{"compound": "orthorhombic Fe1 Si1 Zr2", "space_group": "Amm2, orthorhombic", "method": "DFT (r2SCAN)", "states at the Fermi level [per eV per atom]": 0.56}
{"compound": "monoclinic In1 Ir2 Y2", "space_group": "C2/c, monoclinic", "method": "DFT (r2SCAN)", "states at the Fermi level [per eV per atom]": 0.72}